DFT results

Crystal  Space group  Method  Optical dielectric constant  Index of refraction (n)  Optical birefringence  Normal-incidence reflectivity from ε∞  High-frequency polarizability α∞ [Å³ per formula unit]
MnSnTeO6  P321  HSE  3.82  1.95  0.077  0.104  12.5